{"compound": "amorphous In-Ga mixed oxide with a molar In-to-Ga ratio of 2:1", "system": "O atom (bonded to 3 In and 1 Ga; to 4 In and 1 Ga without the defect; 3.21 Å from the defect) at an O vacancy holding two H (charge 0; as two H on metals; the missing O was bonded to 4 In; nearest metals In at 2.1 Å, In at 2.2 Å, In at 2.6 Å, In at 2.6 Å and In at 3.5 Å)", "method": "HSE06 on r2SCAN geometries", "remark": "such values missed their lab check; a learned potential made the glass", "¹⁷O QCC (C_Q) [MHz]": 2.05}
{"compound": "non-crystalline Ga₂O₃", "system": "O atom (bonded to 3 Ga at 1.82 to 1.85 Å), sample 3, generated by quenching, no defect introduced", "method": "r2SCAN meta-GGA", "remark": "such values missed their lab check; a learned potential made the glass", "¹⁷O QCC (C_Q) [MHz]": 5.51, "η (EFG)": 0.27}
{"compound": "a-In–Ga–Zn–O with cation ratio In:Ga:Zn = 4:1:1", "system": "O atom (bonded to 2 In and 1 Ga at 1.85 to 2.17 Å), sample 2, generated by quenching, no defect introduced", "method": "r2SCAN with semicore states", "remark": "such values missed their lab check; a learned potential made the glass", "¹⁷O QCC (C_Q) [MHz]": 4.38}
{"compound": "amorphous phase of InGaZnO₄ (270 K/ps quench)", "system": "O atom (bonded to 2 In and 1 Zn; 3.66 Å from the defect) at an O vacancy holding one H (charge -1; as H on metal; the missing O was bonded to 2 In and 1 Ga; nearest metals Zn at 1.5 Å, In at 1.9 Å, Zn at 2.1 Å, Zn at 2.6 Å and Ga at 3.0 Å)", "method": "LAK on r2SCAN geometries", "remark": "such values missed their lab check; a learned potential made the glass; metals trap two of the electrons, and in HSE06 such forms are almost never as stable as charge +1; includes a lasting rearrangement of the glass", "¹⁷O QCC (C_Q) [MHz]": 4.73}
{"compound": "a-In–Ga–Zn–O with cation ratio In:Ga:Zn = 1:4:1", "system": "O atom (bonded to 2 Ga and 2 Zn at 1.81 to 2.14 Å), sample 1, generated by quenching, no defect introduced", "method": "HSE06 on r2SCAN geometries", "remark": "such values missed their lab check; a learned potential made the glass", "¹⁷O QCC (C_Q) [MHz]": 2.24}
{"compound": "amorphous In-Ga mixed oxide with a molar In-to-Ga ratio of 1:5", "system": "O atom (bonded to 3 Ga; 3.15 Å from the defect) at an O vacancy (charge 0; the missing O was bonded to 3 Ga; nearest metals Ga at 1.5 Å, Ga at 1.8 Å, Ga at 2.1 Å, Ga at 3.2 Å and Ga at 3.5 Å)", "method": "LAK on r2SCAN geometries", "remark": "such values missed their lab check; a learned potential made the glass", "¹⁷O QCC (C_Q) [MHz]": 3.41}
{"compound": "non-crystalline In₂O₃", "system": "O atom (bonded to 3 In at 2.09 to 2.15 Å), sample 3, generated by quenching, no defect introduced", "method": "LAK on r2SCAN geometries", "remark": "such values missed their lab check; a learned potential made the glass", "¹⁷O QCC (C_Q) [MHz]": 4.45}
{"compound": "a-In–Ga–Zn–O with cation ratio In:Ga:Zn = 1:2:1", "system": "O atom (bonded to 3 Ga; 2.86 Å from the defect) at an O vacancy (charge +2; the missing O was bonded to 3 Ga; nearest metals Ga at 2.5 Å, Ga at 2.7 Å, Ga at 3.3 Å, Zn at 3.3 Å and Zn at 3.4 Å)", "method": "LAK on r2SCAN geometries", "remark": "such values missed their lab check; a learned potential made the glass; includes a lasting rearrangement of the glass", "¹⁷O QCC (C_Q) [MHz]": 4.44}
{"compound": "amorphous In-Ga-Zn oxide (In:Ga:Zn = 1:3:6)", "system": "O atom (bonded to 4 Zn; 3.15 Å from the defect) at an O vacancy (charge +2; the missing O was bonded to 1 Ga and 3 Zn; nearest metals Zn at 1.9 Å, Zn at 2.4 Å, Ga at 2.8 Å, Zn at 3.0 Å and Zn at 3.1 Å)", "method": "r2SCAN meta-GGA", "remark": "such values missed their lab check; a learned potential made the glass", "¹⁷O QCC (C_Q) [MHz]": 3.36, "η (EFG)": 0.84}
{"compound": "a-In–Ga–Zn–O with cation ratio In:Ga:Zn = 1:3:2", "system": "O atom (bonded to 2 Ga and 1 Zn at 1.85 to 1.93 Å), sample 5, generated by quenching, no defect introduced", "method": "r2SCAN meta-GGA", "remark": "such values missed their lab check; a learned potential made the glass", "¹⁷O QCC (C_Q) [MHz]": 5.95, "η (EFG)": 0.28}
{"compound": "amorphous In-Zn mixed oxide with a molar In-to-Zn ratio of 1:1", "system": "O atom (bonded to 1 In and 3 Zn at 1.92 to 2.35 Å), sample 2, generated by quenching, no defect introduced", "method": "LAK on r2SCAN geometries", "remark": "such values missed their lab check; a learned potential made the glass", "¹⁷O QCC (C_Q) [MHz]": 3.66}
{"compound": "amorphous In-Zn mixed oxide with a molar In-to-Zn ratio of 1:2", "system": "O atom (bonded to 2 In and 2 Zn; 2.63 Å from the defect) at an O vacancy (charge 0; the missing O was bonded to 4 In; nearest metals In at 1.7 Å, In at 1.8 Å, In at 2.5 Å, Zn at 2.9 Å and In at 2.9 Å)", "method": "LAK on r2SCAN geometries", "remark": "such values missed their lab check; a learned potential made the glass; includes a lasting rearrangement of the glass", "¹⁷O QCC (C_Q) [MHz]": 1.28}
{"compound": "a-In–Ga–Zn–O with cation ratio In:Ga:Zn = 4:2:3", "system": "O atom (bonded to 2 In and 1 Ga; to 1 In and 2 Ga without the defect; 1.60 Å from the defect) at an O vacancy (charge +2; the missing O was bonded to 3 In and 1 Ga; nearest metals In at 2.0 Å, In at 2.4 Å, In at 2.7 Å, Ga at 2.9 Å and In at 3.2 Å)", "method": "HSE06 on r2SCAN geometries", "remark": "such values missed their lab check; a learned potential made the glass", "¹⁷O QCC (C_Q) [MHz]": 5.13}
{"compound": "a-In–Ga–Zn–O with cation ratio In:Ga:Zn = 5:1:6", "system": "O atom (bonded to 3 In and 1 Zn; 3.46 Å from the defect) at an O vacancy holding two H (charge +2; as one H on metal and a hydroxyl; the missing O was bonded to 1 In, 1 Ga and 1 Zn; nearest metals Zn at 1.7 Å, Ga at 2.0 Å, In at 2.8 Å, Zn at 3.3 Å and Zn at 3.3 Å)", "method": "HSE06 on r2SCAN geometries", "remark": "such values missed their lab check; a learned potential made the glass; the sign means little, as η is near 1", "¹⁷O QCC (C_Q) [MHz]": 2.14}
{"compound": "a-In–Ga–Zn–O with cation ratio In:Ga:Zn = 3:1:1", "system": "O atom (neighbours Ga at 1.86 Å (which has 4 O), Ga at 2.06 Å (4 O), In at 2.18 Å (6 O), In at 2.33 Å (6 O); 2.35 Å from the defect) at an O vacancy (charge 0; the missing O was bonded to 1 In and 2 Ga; nearest metals Ga at 1.6 Å, In at 1.7 Å, Ga at 2.4 Å, Zn at 2.6 Å and In at 3.4 Å)", "method": "r2SCAN meta-GGA", "remark": "such values missed their lab check; a learned potential made the glass", "¹⁷O QCC (C_Q) [MHz]": -2.15, "η (EFG)": 0.59}
{"compound": "amorphous In-Ga-Zn oxide (In:Ga:Zn = 1:1:2)", "system": "O atom (bonded to 1 In and 2 Ga; 2.41 Å from the defect) at interstitial H (charge -1; as a hydroxyl; nearest metals Ga at 2.4 Å, In at 2.7 Å, In at 2.8 Å, Zn at 3.0 Å and In at 3.0 Å)", "method": "HSE06 on r2SCAN geometries", "remark": "such values missed their lab check; a learned potential made the glass; it may ionize in a larger cell; metals trap two of the electrons, and in HSE06 such forms are almost never as stable as charge +1; includes a lasting rearrangement of the glass", "¹⁷O QCC (C_Q) [MHz]": 5.55}
{"compound": "amorphous In-Ga mixed oxide with a molar In-to-Ga ratio of 1:1", "system": "O atom (bonded to 2 In and 1 Ga; 2.99 Å from the defect) at an O vacancy holding one H (charge +1; as H on metal; the missing O was bonded to 2 In and 1 Ga; nearest metals In at 1.8 Å, In at 2.0 Å, Ga at 2.8 Å, In at 3.6 Å and Ga at 3.7 Å)", "method": "r2SCAN meta-GGA", "remark": "such values missed their lab check; a learned potential made the glass; includes a lasting rearrangement of the glass", "¹⁷O QCC (C_Q) [MHz]": 4.48, "η (EFG)": 0.59}
{"compound": "a-In–Ga–Zn–O with cation ratio In:Ga:Zn = 2:1:1", "system": "O atom (bonded to 3 In and 1 Zn; 2.87 Å from the defect) at interstitial H (charge -1; as a hydroxyl; nearest metals In at 2.6 Å, In at 2.6 Å, Ga at 2.6 Å, In at 3.0 Å and In at 3.1 Å)", "method": "LAK on r2SCAN geometries", "remark": "such values missed their lab check; a learned potential made the glass; it may ionize in a larger cell; metals trap two of the electrons, and in HSE06 such forms are almost never as stable as charge +1; includes a lasting rearrangement of the glass", "¹⁷O QCC (C_Q) [MHz]": -0.99}
{"compound": "a-In–Ga–Zn–O with cation ratio In:Ga:Zn = 5:1:3", "system": "O atom (bonded to 1 In, 1 Ga and 1 Zn; to 2 In, 1 Ga and 1 Zn without the defect; 2.85 Å from the defect) at an O vacancy (charge +2; the missing O was bonded to 3 In; nearest metals In at 2.1 Å, In at 2.4 Å, In at 2.5 Å, Ga at 3.1 Å and Zn at 3.5 Å)", "method": "LAK on r2SCAN geometries", "remark": "such values missed their lab check; a learned potential made the glass", "¹⁷O QCC (C_Q) [MHz]": 4.50}
{"compound": "a-In–Ga–Zn–O with cation ratio In:Ga:Zn = 2:1:2", "system": "O atom (of a hydroxyl; neighbours Zn at 1.93 Å (which has 4 O), Zn at 2.07 Å (4 O), In at 2.43 Å (5 O); H at 0.979 Å; 0.98 Å from the defect) at interstitial H (charge +1; as a hydroxyl; nearest metals Zn at 2.4 Å, Zn at 2.5 Å, In at 2.8 Å, Ga at 3.0 Å and In at 3.1 Å)", "method": "r2SCAN meta-GGA", "remark": "such values missed their lab check; a learned potential made the glass; the sign means little, as η is near 1", "¹⁷O QCC (C_Q) [MHz]": -5.18, "η (EFG)": 0.91}
{"compound": "amorphous In-Ga mixed oxide with a molar In-to-Ga ratio of 3:1", "system": "O atom (bonded to 4 In at 2.08 to 2.38 Å), sample 3, generated by quenching, no defect introduced", "method": "LAK on r2SCAN geometries", "remark": "such values missed their lab check; a learned potential made the glass", "¹⁷O QCC (C_Q) [MHz]": 3.14}
{"compound": "a-In–Ga–Zn–O with cation ratio In:Ga:Zn = 2:2:1", "system": "O atom (bonded to 2 In and 2 Zn at 1.96 to 2.24 Å), sample 8, generated by quenching, no defect introduced", "method": "LAK on r2SCAN geometries", "remark": "such values missed their lab check; a learned potential made the glass", "¹⁷O QCC (C_Q) [MHz]": 2.66}